Relaxed structures from a DFT study of an O vacancy holding one H in amorphous In-Ti oxide (In:Ti = 5:1)

They can include metastable forms and reference structures, such as a clean host or a free molecule. Learned potentials proposed many of the starting structures, and made any amorphous part.

A periodic cell (HIn50O94Ti10, charge +1), relaxed in r2SCAN:
155
Lattice="12.7301 0 0 0 12.7301 0 0 0 12.7301" pbc="T T T"
O 0.813 9.067 0.014
In 0.921 2.44 0.23
O 4.332 3.649 0.26
In 2.778 8.612 0.448
Ti 7.264 12.263 0.51
O 4.947 9.024 0.556
O 12.463 6.126 0.717
O 8.697 11.061 0.656
O 5.632 11.588 0.816
O 0.206 0.679 1.034
O 10.261 3.97 0.96
In 6.672 7.94 1.008
O 8.371 6.537 1.115
In 12.13 8.08 1.118
In 4.708 5.451 1.391
O 2.828 6.52 1.353
In 3.815 1.952 1.496
O 5.862 1.68 1.618
O 10.464 0.354 1.71
O 0.872 3.76 1.818
In 8.422 4.494 1.753
In 10.439 10.893 1.897
In 11.748 4.726 2.086
In 4.06 10.95 2.063
O 3.22 0.089 2.205
O 6.372 4.443 2.196
O 10.7 8.883 2.313
O 7.819 9.044 2.34
O 2.647 9.514 2.365
O 7.684 12.636 2.405
O 8.588 2.497 2.696
O 5.746 7.073 2.74
Ti 12.253 0.365 2.791
In 9.098 7.533 2.947
O 12.426 11.309 2.907
O 0.65 7.887 3.123
Ti 9.229 0.868 3.212
O 10.798 6.23 3.216
O 2.958 2.654 3.374
In 2.485 6.646 3.479
In 7.395 10.762 3.451
In 6.659 2.059 3.579
O 4.164 5.247 3.582
O 5.341 10.421 3.575
O 0.75 1.199 3.834
O 8.28 5.556 3.765
In 1.142 9.914 3.754
O 9.462 11.21 3.801
Ti 6.347 5.511 3.93
In 0.939 3.339 3.95
O 11.498 3.64 3.958
In 2.806 0.616 4.144
O 10.89 0.873 4.144
In 5.327 8.483 4.408
O 1.201 5.371 4.533
In 11.923 7.453 4.554
O 5.006 1.389 4.729
O 8.211 1.074 4.826
In 4.199 3.535 4.836
O 6.265 3.844 4.785
O 3.268 8.084 4.79
O 2.237 11.383 4.824
In 10.006 4.978 4.902
O 9.736 7.99 5.057
O 7.244 9.401 5.105
O 6.093 6.684 5.338
O 12.342 9.457 5.276
In 10.27 10.06 5.347
In 11.229 2.145 5.798
O 11.459 6.093 6.063
O 2.957 0.853 6.23
O 0.395 3.03 6.179
O 6.569 11.837 6.265
O 9.913 3.616 6.425
O 3.006 3.801 6.459
In 4.985 0.38 6.64
In 0.615 5.242 6.566
In 8.388 0.227 6.69
Ti 2.159 11.607 6.692
O 5.134 9.188 6.837
Ti 6.827 10.005 6.756
O 9.025 10.97 6.774
O 8.411 5.903 6.891
In 3.126 8.04 6.859
Ti 9.444 7.584 7.059
O 1.843 9.883 7.188
O 10.355 0.931 7.308
O 1.138 7.245 7.274
O 10.639 8.997 7.319
O 0.804 12.623 7.293
O 4.158 6.224 7.357
In 6.366 6.298 7.396
In 1.905 2.162 7.474
O 7.871 8.452 7.593
In 12.686 9.083 7.665
O 3.755 11.686 7.698
O 5.644 4.245 7.882
Ti 3.649 4.601 8.096
In 9.524 4.678 8.227
O 6.066 1.153 8.282
O 1.53 4.797 8.431
O 10.249 6.687 8.518
O 6.51 10.552 8.72
In 9.925 11.054 8.687
O 3.549 2.765 8.852
Ti 6.292 2.888 8.89
O 8.101 3.139 8.884
In 4.382 10.095 8.873
O 8.451 12.697 8.905
O 3.306 8.244 8.992
O 11.964 10.739 8.962
O 0.82 1.905 9.225
In 12.716 12.717 9.192
In 9.746 1.661 9.256
O 10.865 3.522 9.389
O 6.546 6.779 9.516
In 1.621 6.891 9.468
O 0.05 8.33 9.696
In 7.29 8.809 9.747
O 3.72 5.219 9.923
In 6.632 12.389 9.931
In 0.177 3.725 9.972
O 9.195 9.659 9.958
O 10.897 0.185 10.231
In 11.116 6.978 10.402
O 4.557 11.744 10.516
O 5.684 2.904 10.616
O 0.104 5.761 10.606
In 4.633 6.994 10.581
O 5.229 9.059 10.616
In 3.593 3.275 10.93
O 9.592 5.542 10.85
O 0.894 11.842 10.891
In 12.541 9.948 11.12
H 9.283 2.027 11.174
O 2.637 7.209 11.462
O 6.95 10.979 11.542
In 2.757 12.33 11.524
O 1.684 3.882 11.605
In 10.01 3.634 11.672
In 7.77 6.083 11.694
O 11.927 2.455 11.769
O 7.758 8.227 11.796
O 7.157 0.801 11.897
O 10.973 8.369 11.94
In 9.315 9.675 12
Ti 5.214 10.387 11.985
In 11.383 0.358 12.295
O 2.849 1.518 12.266
O 7.878 4.056 12.385
O 5.7 6.353 12.39
In 1.48 5.762 12.49
O 11.183 10.993 12.477
In 6.386 2.701 12.594
O 3.336 10.691 12.577

A periodic cell (HIn50O94Ti10, charge +1), relaxed in HSE06:
155
Lattice="12.7301 0 0 0 12.7301 0 0 0 12.7301" pbc="T T T"
O 0.826 9.057 0.014
In 0.904 2.446 0.22
O 4.326 3.649 0.279
In 2.787 8.624 0.464
O 4.948 9.031 0.55
Ti 7.287 12.195 0.466
O 8.72 11.003 0.611
O 12.509 6.125 0.717
O 5.64 11.585 0.809
O 0.169 0.696 1.018
O 10.258 3.985 0.973
In 6.663 7.951 1.02
O 8.369 6.538 1.138
In 12.15 8.067 1.105
In 4.713 5.46 1.379
O 2.841 6.528 1.351
In 3.797 1.966 1.53
O 10.446 0.343 1.683
O 5.831 1.759 1.698
O 0.854 3.732 1.82
In 8.428 4.485 1.779
In 10.442 10.888 1.872
In 11.759 4.737 2.069
In 4.076 10.967 2.076
O 6.389 4.516 2.19
O 10.698 8.877 2.245
O 3.257 0.102 2.259
O 7.705 12.596 2.341
O 7.819 9.024 2.353
O 2.638 9.557 2.36
O 8.562 2.475 2.698
O 5.746 7.092 2.749
Ti 12.233 0.38 2.771
In 9.114 7.536 2.942
O 12.413 11.337 2.88
O 0.669 7.891 3.138
Ti 9.206 0.858 3.167
O 10.825 6.255 3.197
O 2.951 2.648 3.407
In 7.413 10.75 3.434
In 2.505 6.646 3.48
In 6.644 2.047 3.638
O 4.183 5.244 3.568
O 5.366 10.405 3.555
In 1.12 9.941 3.726
O 0.736 1.195 3.803
O 8.296 5.562 3.766
O 9.476 11.177 3.776
In 0.934 3.333 3.94
O 11.508 3.67 3.942
Ti 6.347 5.521 3.908
O 10.865 0.916 4.095
In 2.782 0.62 4.176
In 5.348 8.484 4.413
O 1.276 5.336 4.54
In 11.929 7.477 4.554
O 8.182 1.002 4.781
O 5 1.406 4.804
In 4.194 3.554 4.842
O 6.255 3.858 4.76
O 3.307 8.057 4.793
O 2.205 11.387 4.83
In 10.042 5.015 4.87
O 9.735 7.981 5.059
O 7.244 9.447 5.123
O 12.325 9.473 5.227
O 6.096 6.676 5.33
In 10.273 10.049 5.339
In 11.211 2.181 5.761
O 11.511 6.082 6.024
O 0.391 3.023 6.157
O 2.935 0.821 6.26
O 6.578 11.849 6.348
O 9.9 3.658 6.375
O 3.039 3.751 6.488
In 0.644 5.244 6.546
In 8.417 0.213 6.664
In 4.973 0.377 6.686
Ti 2.148 11.584 6.694
O 5.147 9.18 6.833
Ti 6.803 10.002 6.771
O 9.117 11.002 6.774
O 8.376 5.942 6.932
In 3.123 8.021 6.85
Ti 9.419 7.604 7.076
O 1.826 9.861 7.163
O 10.313 1.009 7.272
O 4.119 6.181 7.343
O 1.143 7.239 7.281
O 10.672 8.951 7.302
O 0.798 12.559 7.315
In 6.316 6.254 7.381
In 1.892 2.162 7.47
O 7.912 8.525 7.593
In 12.691 9.079 7.688
O 3.745 11.647 7.691
O 5.624 4.22 7.932
Ti 3.621 4.581 8.125
In 9.509 4.67 8.184
O 6.014 1.157 8.353
O 1.536 4.791 8.41
O 10.221 6.672 8.523
O 6.487 10.534 8.736
In 9.915 11.054 8.709
O 3.499 2.777 8.901
Ti 6.292 2.884 8.934
O 8.091 3.138 8.879
In 4.37 10.084 8.886
O 8.453 12.703 8.901
O 3.308 8.244 8.969
O 11.939 10.727 8.99
In 9.749 1.675 9.239
O 0.765 1.908 9.178
In 12.726 12.696 9.202
O 10.847 3.544 9.372
O 6.48 6.84 9.441
In 1.636 6.896 9.457
O 0.071 8.327 9.7
In 7.27 8.803 9.756
O 3.713 5.228 9.935
In 6.63 12.368 9.912
In 0.164 3.718 9.963
O 9.156 9.678 9.964
O 10.909 0.216 10.221
In 11.132 6.951 10.378
O 4.549 11.742 10.523
O 0.124 5.755 10.576
In 4.643 6.996 10.582
O 5.204 9.067 10.635
O 5.688 2.905 10.653
O 0.95 11.807 10.846
O 9.617 5.554 10.927
In 3.601 3.293 10.961
In 12.566 9.943 11.122
H 9.287 2.036 11.172
O 2.649 7.222 11.46
O 6.925 10.986 11.535
In 2.769 12.341 11.535
O 1.68 3.884 11.607
In 10.001 3.632 11.688
O 11.918 2.469 11.761
In 7.814 6.079 11.786
O 7.761 8.212 11.796
O 7.175 0.795 11.945
O 11.005 8.348 11.909
In 9.354 9.619 11.986
Ti 5.193 10.397 11.988
In 11.357 0.364 12.288
O 2.833 1.516 12.302
O 7.872 4.038 12.422
O 5.719 6.359 12.387
O 11.206 10.997 12.449
In 1.502 5.775 12.461
In 6.39 2.677 12.634
O 3.344 10.708 12.59

A periodic cell (In50O95Ti10), relaxed in r2SCAN:
155
Lattice="12.7301 0 0 0 12.7301 0 0 0 12.7301" pbc="T T T"
O 0.794 9.142 0.024
In 0.921 2.428 0.203
O 4.379 3.638 0.244
In 2.751 8.619 0.44
O 4.926 8.977 0.554
Ti 7.179 12.355 0.58
O 12.45 6.171 0.675
O 8.651 11.192 0.667
O 0.005 0.742 0.945
O 5.68 11.477 0.917
O 10.269 3.971 1.02
In 6.675 7.949 1.022
O 8.364 6.544 1.14
In 12.104 8.12 1.087
In 4.72 5.446 1.398
O 2.832 6.518 1.354
O 5.934 1.632 1.549
In 3.871 1.932 1.453
O 10.386 0.368 1.808
O 0.909 3.811 1.757
In 8.422 4.485 1.77
In 10.403 10.922 1.893
In 11.778 4.773 2.067
In 4.039 10.92 2.105
O 3.249 0.087 2.182
O 6.372 4.422 2.206
O 10.688 8.914 2.303
O 7.833 9.083 2.32
O 2.62 9.487 2.376
O 7.628 12.68 2.512
Ti 12.208 0.396 2.742
O 8.601 2.51 2.778
O 5.786 7.069 2.761
O 12.418 11.341 2.849
In 9.089 7.55 2.952
O 0.629 7.886 3.124
O 10.796 6.254 3.202
Ti 9.232 0.876 3.317
O 2.982 2.658 3.319
In 2.479 6.661 3.471
In 7.373 10.773 3.468
In 6.663 2.01 3.57
O 4.171 5.261 3.571
O 5.321 10.396 3.617
O 0.763 1.222 3.729
In 1.087 9.934 3.723
O 8.293 5.544 3.777
O 9.448 11.22 3.827
In 0.942 3.344 3.901
O 11.534 3.658 3.901
Ti 6.372 5.494 3.943
In 2.796 0.633 4.111
O 10.916 0.879 4.204
In 5.341 8.46 4.441
O 1.23 5.354 4.526
In 11.886 7.489 4.551
O 4.991 1.361 4.696
In 4.204 3.536 4.794
O 6.268 3.816 4.775
O 3.282 8.062 4.794
O 2.229 11.395 4.772
O 8.203 1.086 4.915
In 10.05 4.939 4.859
O 9.719 7.993 5.043
O 7.266 9.399 5.117
O 12.311 9.489 5.251
O 6.113 6.664 5.353
In 10.227 10.065 5.385
In 11.256 2.077 5.894
O 11.459 6.092 6.043
O 0.41 3.013 6.15
O 2.939 0.86 6.208
O 6.559 11.816 6.267
O 9.959 3.601 6.398
O 3.04 3.814 6.433
In 0.61 5.238 6.545
In 4.968 0.361 6.616
Ti 2.138 11.603 6.642
In 8.352 0.233 6.772
O 5.139 9.173 6.822
Ti 6.83 9.995 6.77
O 9.023 10.967 6.846
O 8.417 5.864 6.891
In 3.118 8.048 6.857
Ti 9.454 7.546 7.073
O 1.834 9.87 7.123
O 0.754 12.59 7.2
O 1.141 7.227 7.285
O 10.655 8.927 7.292
O 10.316 0.917 7.381
O 4.175 6.248 7.352
In 6.396 6.333 7.417
In 1.939 2.209 7.462
O 7.855 8.408 7.603
In 12.693 9.065 7.676
O 3.728 11.678 7.672
O 5.661 4.279 7.859
Ti 3.672 4.626 8.065
O 6.054 1.155 8.241
In 9.525 4.623 8.2
O 1.53 4.747 8.393
O 10.241 6.647 8.532
O 6.477 10.54 8.72
O 3.603 2.783 8.832
In 9.966 11.158 8.752
Ti 6.283 2.896 8.852
O 8.092 3.119 8.9
In 4.351 10.103 8.885
O 11.989 10.693 8.912
O 3.29 8.258 8.988
O 8.398 12.701 8.961
In 0.066 12.678 9.15
O 0.857 1.889 9.192
In 9.709 1.621 9.412
O 10.817 3.5 9.412
O 6.558 6.784 9.549
In 1.63 6.872 9.478
O 0.058 8.316 9.714
In 7.294 8.825 9.757
O 3.689 5.263 9.892
In 0.165 3.7 9.976
O 9.183 9.711 9.951
In 6.581 12.38 9.953
O 10.977 0.075 10.115
In 11.139 6.998 10.411
O 4.538 11.695 10.511
O 5.7 3.008 10.573
O 0.121 5.746 10.59
In 4.636 6.995 10.606
O 5.218 9.046 10.626
O 1.072 11.674 10.69
In 3.615 3.302 10.908
O 9.636 5.596 10.926
In 12.507 9.996 11.112
O 2.63 7.212 11.479
In 2.772 12.313 11.537
O 9.401 1.722 11.558
O 1.742 3.889 11.596
O 6.933 10.951 11.558
O 12.009 2.617 11.691
In 10.058 3.688 11.721
In 7.787 6.115 11.704
O 7.768 8.259 11.815
O 6.814 0.743 11.855
O 10.953 8.443 11.922
In 9.276 9.779 11.998
Ti 5.224 10.357 12.005
In 11.005 0.539 12.265
O 2.848 1.505 12.263
O 7.894 4.102 12.391
O 5.706 6.35 12.401
O 11.11 11.097 12.444
In 6.433 2.719 12.526
In 1.487 5.735 12.507
O 3.362 10.71 12.639

A periodic cell (HIn50O94Ti10, net moment 1 μB), relaxed in r2SCAN:
155
Lattice="12.7301 0 0 0 12.7301 0 0 0 12.7301" pbc="T T T"
In 0.894 2.542 0.194
O 4.475 3.603 0.159
In 2.717 8.602 0.361
O 12.361 6.284 0.547
O 4.918 8.984 0.565
O 10.785 3.58 0.709
O 8.584 11.324 0.711
O 5.667 11.535 0.829
Ti 7.146 12.524 0.825
O 0.105 0.83 1.072
In 6.693 8.01 1.091
In 12.032 8.228 1.062
In 9.258 2.337 1.224
O 2.817 6.573 1.268
O 8.35 6.679 1.336
O 6.036 1.584 1.428
In 3.935 1.911 1.373
In 4.731 5.406 1.47
O 0.961 4.038 1.627
In 11.717 4.899 1.941
In 10.306 11.015 1.938
In 4.031 10.882 2.032
O 3.276 0.072 2.072
O 10.366 0.507 2.058
O 10.631 9.005 2.312
O 2.542 9.514 2.278
O 6.268 4.247 2.385
O 7.813 9.198 2.4
O 5.787 6.993 2.736
O 7.554 0.01 2.77
Ti 12.172 0.444 2.85
O 12.37 11.395 2.88
In 9.066 7.595 3.048
O 0.548 7.927 3.066
O 8.756 2.442 3.214
O 2.97 2.67 3.191
O 10.797 6.286 3.179
In 6.671 2.279 3.435
In 2.364 6.704 3.382
O 3.902 5.267 3.465
O 11.548 3.599 3.623
O 5.218 10.306 3.597
In 7.241 10.792 3.64
In 1.063 9.94 3.697
O 0.742 1.315 3.774
In 0.95 3.442 3.782
Ti 9.23 0.652 3.857
Ti 6.576 5.439 3.912
O 9.382 11.3 3.938
In 2.762 0.661 3.969
O 8.345 5.667 4.021
In 5.259 8.344 4.37
O 10.991 0.733 4.498
O 5.036 1.435 4.504
O 1.082 5.441 4.487
In 11.883 7.448 4.572
In 4.209 3.611 4.696
In 10.107 4.752 4.689
O 3.171 8.103 4.732
O 2.215 11.425 4.667
O 6.275 3.882 4.92
O 9.746 8.059 5.094
O 7.195 9.255 5.121
O 12.287 9.478 5.237
O 8.308 1.107 5.302
O 5.965 6.603 5.319
In 10.248 10.108 5.449
O 2.969 0.851 6.044
O 11.372 6 6.006
O 6.472 11.662 6.029
In 11.404 1.973 6.112
O 0.449 3.077 6.106
O 10.029 3.502 6.336
In 4.96 0.325 6.355
O 3.084 3.792 6.387
In 0.576 5.252 6.531
Ti 2.147 11.617 6.545
In 3.022 8.061 6.794
Ti 6.761 9.851 6.764
O 8.36 5.934 6.946
O 5.104 9.062 6.865
O 9.01 11.052 6.87
In 7.965 0.125 7.009
O 1.747 9.91 6.979
Ti 9.435 7.544 7.063
O 0.812 12.656 7.137
O 1.037 7.247 7.225
In 2.008 2.161 7.349
In 6.287 6.351 7.344
O 4.025 6.256 7.36
O 10.616 9.02 7.365
O 7.901 8.475 7.607
In 12.666 9.092 7.646
O 3.745 11.666 7.553
O 10.766 0.812 7.703
O 6.175 1.191 7.846
O 5.653 4.295 7.852
In 9.571 4.64 8.044
Ti 3.655 4.623 8.057
O 1.584 4.835 8.379
O 10.268 6.649 8.511
Ti 6.333 2.864 8.69
O 8.14 3.108 8.742
O 6.454 10.578 8.676
In 9.953 11.076 8.744
O 3.572 2.725 8.779
In 4.334 10.103 8.836
O 3.084 8.414 8.877
O 12.03 10.756 8.947
O 8.374 0.004 9.05
In 12.559 0.096 8.972
O 0.833 1.92 9.026
O 10.904 3.592 9.321
In 9.737 1.648 9.357
O 6.392 6.91 9.367
In 1.619 6.934 9.453
O 0.014 8.336 9.682
In 7.25 8.805 9.803
In 0.302 3.732 9.859
O 3.83 5.145 9.905
O 9.144 9.718 9.997
In 6.618 12.3 10.104
O 10.81 0.024 10.24
O 5.753 2.762 10.438
In 11.123 7.03 10.401
O 4.525 11.735 10.496
O 0.105 5.748 10.552
O 5.071 8.989 10.606
In 4.729 6.861 10.695
In 3.647 3.213 10.855
O 0.742 12.021 10.943
O 9.677 5.653 11.032
H 9.342 2.111 11.114
In 12.429 9.977 11.064
In 10.268 3.731 11.445
O 2.659 7.158 11.394
O 6.919 10.695 11.439
O 12.131 2.337 11.46
O 1.759 3.906 11.531
In 2.706 12.317 11.506
O 7.764 8.16 11.834
O 7.072 0.711 11.895
O 10.886 8.51 11.884
Ti 5.196 10.293 11.96
In 11.752 0.237 12.079
In 9.147 9.808 12.055
O 2.834 1.52 12.22
In 8.002 5.982 12.192
In 6.47 2.754 12.414
O 8.167 3.856 12.498
In 1.458 5.741 12.502
O 5.8 6.235 12.472
O 3.31 10.671 12.534
O 0.767 9.119 12.646
O 11.123 11.034 12.581

A periodic cell (HIn50O94Ti10, net moment 1 μB), relaxed in HSE06:
155
Lattice="12.7301 0 0 0 12.7301 0 0 0 12.7301" pbc="T T T"
In 0.9 2.535 0.189
O 4.498 3.573 0.159
In 2.714 8.6 0.375
O 12.4 6.279 0.569
O 4.918 8.97 0.565
O 10.724 3.613 0.721
O 8.579 11.276 0.699
O 5.672 11.514 0.83
Ti 7.149 12.484 0.843
In 12.039 8.215 1.043
O 0.072 0.84 1.059
In 6.686 7.988 1.091
In 9.252 2.316 1.22
O 2.817 6.571 1.26
O 8.341 6.672 1.339
O 6.046 1.57 1.429
In 3.951 1.896 1.383
In 4.744 5.388 1.471
O 0.93 4 1.633
In 11.711 4.896 1.934
In 10.315 11.016 1.913
In 4.04 10.88 2.046
O 3.309 0.068 2.103
O 10.356 0.486 2.053
O 10.621 9.004 2.245
O 2.532 9.54 2.273
O 6.28 4.252 2.4
O 7.802 9.148 2.413
O 5.798 6.973 2.744
Ti 12.156 0.448 2.832
O 7.554 12.678 2.757
O 12.366 11.414 2.857
In 9.08 7.584 3.035
O 0.563 7.931 3.092
O 8.718 2.378 3.196
O 2.979 2.657 3.191
O 10.816 6.311 3.169
In 6.653 2.305 3.427
O 3.898 5.252 3.436
In 2.37 6.694 3.379
O 11.543 3.638 3.632
O 5.236 10.273 3.581
In 7.259 10.746 3.618
O 0.731 1.319 3.736
In 1.045 9.961 3.679
Ti 9.219 0.618 3.85
In 0.941 3.433 3.765
Ti 6.592 5.442 3.916
O 9.395 11.281 3.925
In 2.736 0.665 3.971
O 8.355 5.661 4.022
In 5.274 8.324 4.364
O 10.984 0.771 4.468
O 5.052 1.454 4.511
O 1.153 5.394 4.49
In 11.87 7.489 4.574
In 4.197 3.623 4.693
In 10.137 4.804 4.7
O 3.209 8.056 4.737
O 2.193 11.434 4.663
O 6.257 3.903 4.913
O 9.733 8.07 5.098
O 7.177 9.286 5.15
O 12.264 9.506 5.194
O 8.34 1.053 5.302
O 5.982 6.598 5.325
In 10.249 10.119 5.463
O 2.969 0.85 6.039
O 11.433 6.01 5.974
In 11.378 2.013 6.084
O 0.448 3.074 6.1
O 6.455 11.658 6.104
In 4.958 0.347 6.35
O 10.032 3.552 6.333
O 3.115 3.773 6.408
In 0.612 5.256 6.512
Ti 2.156 11.605 6.54
In 3.015 8.052 6.789
Ti 6.699 9.849 6.782
O 5.085 9.053 6.876
O 1.721 9.909 6.937
O 9.131 11.135 6.894
In 7.957 0.115 7.018
O 8.35 5.974 6.972
Ti 9.401 7.589 7.08
O 1.041 7.253 7.23
O 0.857 12.638 7.173
In 1.998 2.158 7.343
In 6.264 6.319 7.349
O 10.643 8.991 7.348
O 4.007 6.243 7.382
O 3.745 11.65 7.532
O 7.911 8.537 7.617
O 10.804 0.888 7.71
In 12.673 9.099 7.665
O 6.184 1.252 7.785
O 5.647 4.288 7.888
In 9.568 4.666 8.044
Ti 3.636 4.615 8.08
O 1.592 4.852 8.373
O 10.236 6.666 8.517
Ti 6.354 2.865 8.691
O 8.148 3.135 8.748
O 6.431 10.565 8.697
O 3.521 2.743 8.803
In 9.958 11.117 8.794
O 3.042 8.46 8.852
In 4.313 10.113 8.854
In 12.557 0.111 8.957
O 0.806 1.942 9.007
O 12.024 10.764 8.965
O 8.349 0.039 9.058
In 9.744 1.678 9.343
O 10.895 3.629 9.337
O 6.366 6.945 9.348
In 1.621 6.959 9.447
O 0.014 8.342 9.683
In 7.235 8.813 9.819
In 0.302 3.741 9.861
O 3.855 5.134 9.922
O 9.109 9.765 10.011
In 6.635 12.258 10.142
O 10.813 0.049 10.219
O 5.749 2.702 10.422
In 11.132 7.019 10.385
O 0.123 5.758 10.54
O 4.517 11.727 10.502
O 5.03 8.979 10.618
In 4.74 6.847 10.71
In 3.656 3.214 10.867
O 0.755 12.028 10.939
H 9.353 2.1 11.116
O 9.706 5.665 11.08
In 12.435 9.978 11.066
In 10.252 3.73 11.45
O 2.665 7.161 11.385
O 6.884 10.648 11.444
O 12.127 2.356 11.473
O 1.765 3.906 11.54
In 2.71 12.312 11.518
O 7.769 8.139 11.833
O 7.081 0.664 11.917
O 10.899 8.505 11.86
Ti 5.171 10.268 11.965
In 11.767 0.238 12.053
In 9.159 9.767 12.059
O 2.83 1.507 12.244
In 8.012 5.967 12.209
In 6.478 2.702 12.391
O 8.132 3.849 12.452
In 1.47 5.75 12.477
O 5.799 6.231 12.483
O 3.312 10.669 12.542
O 0.77 9.108 12.64
O 11.129 11.044 12.553

A periodic cell (HIn50O94Ti10, charge -1), relaxed in r2SCAN:
155
Lattice="12.7301 0 0 0 12.7301 0 0 0 12.7301" pbc="T T T"
In 0.745 2.331 0.031
In 1.825 5.413 0.119
O 0.816 9.202 0.249
O 3.665 4.022 0.324
In 2.786 8.607 0.563
O 5.003 9.073 0.606
O 12.66 6.068 0.652
O 5.666 11.717 0.74
Ti 7.522 12.053 0.658
O 10.195 4.045 0.905
O 0.032 0.646 0.971
In 6.694 7.933 1.025
O 8.648 10.659 0.983
O 5.841 1.823 1.139
O 8.294 6.464 1.109
In 12.194 7.959 1.167
In 3.792 2.083 1.307
In 4.77 5.434 1.481
O 2.92 6.612 1.546
O 0.892 3.71 1.628
In 8.312 4.401 1.667
O 10.41 0.21 1.867
O 3.251 0.174 2.047
In 11.76 4.709 1.961
In 10.522 10.793 2.03
In 4.139 11.03 2.042
O 6.316 4.254 2.315
O 10.725 8.775 2.349
O 2.75 9.567 2.455
O 7.6 12.592 2.538
O 7.641 8.884 2.634
Ti 12.241 0.35 2.745
O 8.595 2.453 2.715
O 5.767 6.962 2.719
O 12.485 11.291 2.921
In 9.067 7.443 2.958
O 10.842 6.228 3.143
In 6.577 2.108 3.181
O 0.695 7.908 3.192
O 2.965 2.708 3.276
Ti 9.199 0.833 3.385
In 2.562 6.668 3.621
O 5.35 10.43 3.592
In 7.405 10.741 3.646
O 0.762 1.221 3.739
O 4.221 5.238 3.699
O 8.302 5.486 3.749
O 11.554 3.628 3.802
In 1.201 9.934 3.789
In 0.958 3.347 3.862
O 9.477 11.166 3.903
In 2.803 0.648 3.993
Ti 6.37 5.432 4.068
O 10.928 0.885 4.185
In 5.39 8.438 4.3
O 5.058 1.361 4.412
O 1.242 5.346 4.511
In 11.85 7.545 4.516
In 4.231 3.447 4.806
In 10.101 4.917 4.774
O 2.283 11.453 4.803
O 8.263 1.041 4.916
O 6.298 3.802 4.87
O 3.347 8.125 4.878
O 9.712 8.009 5.052
O 7.16 9.329 5.244
O 12.344 9.507 5.306
O 6.099 6.697 5.372
In 10.256 10.097 5.509
In 11.273 2.097 5.851
O 11.482 6.089 5.971
O 3.057 0.978 6.067
O 0.415 3.029 6.106
O 6.547 11.778 6.142
O 9.968 3.631 6.347
In 5.048 0.429 6.4
O 3.062 3.827 6.412
In 0.618 5.303 6.519
Ti 2.272 11.69 6.68
In 8.247 0.294 6.819
O 8.35 5.923 6.863
Ti 6.803 10.032 6.863
O 8.922 10.975 6.879
Ti 9.374 7.582 7.041
In 3.126 8.122 6.96
O 5.119 9.196 7.08
O 1.897 9.973 7.182
O 1.017 0.064 7.336
O 10.328 0.967 7.338
O 10.63 8.914 7.317
In 1.924 2.183 7.444
O 4.128 6.312 7.4
O 1.127 7.308 7.381
In 6.338 6.41 7.457
In 12.694 9.188 7.649
O 3.865 11.786 7.635
O 6.288 1.399 7.744
O 7.817 8.43 7.69
O 5.61 4.371 7.856
Ti 3.587 4.664 8.05
In 9.494 4.679 8.124
O 1.537 4.7 8.284
O 10.203 6.669 8.465
O 11.896 10.977 8.467
O 3.565 2.792 8.803
Ti 6.262 2.968 8.752
O 8.052 3.258 8.836
O 6.559 10.663 8.807
In 9.882 11.15 8.789
O 8.435 0.023 8.941
In 4.395 10.184 8.941
O 3.245 8.327 9.138
In 12.703 0.021 9.185
O 0.73 1.965 9.192
In 9.769 1.686 9.262
O 10.829 3.584 9.352
O 6.521 6.783 9.609
In 1.559 7.073 9.652
In 0.155 3.874 9.767
O 12.723 8.587 9.763
In 7.3 8.859 9.82
O 3.589 5.298 9.901
O 9.295 9.596 9.995
In 6.634 12.51 10.081
O 10.848 0.104 10.237
O 12.7 5.878 10.304
In 11.027 7.106 10.331
O 5.622 3.088 10.524
In 4.569 7.032 10.631
O 4.486 11.651 10.563
O 5.283 9.074 10.662
O 0.973 11.697 10.731
H 9.126 2.201 10.942
In 3.532 3.341 10.882
O 9.53 5.657 10.864
O 1.483 3.84 11.441
In 12.563 10.004 11.35
In 9.975 3.752 11.6
In 7.635 6.012 11.627
O 7.079 10.976 11.627
In 2.727 12.286 11.583
O 2.598 7.137 11.651
O 11.612 2.354 11.823
O 7.781 8.195 11.834
In 6.84 2.078 11.982
O 11.033 8.329 12.028
Ti 5.258 10.434 12.037
In 9.352 9.604 12.057
O 2.774 1.54 12.156
O 7.811 3.931 12.309
In 10.781 0.437 12.403
O 5.657 6.353 12.428
O 11.037 11.016 12.51
O 8.517 0.617 12.595
O 3.34 10.671 12.656
